Calculated properties

Within r2SCAN+U, orthorhombic Tm2MnGe4O12 [Cmme, No. 67] is found to have a formation energy of -2.56 eV/atom.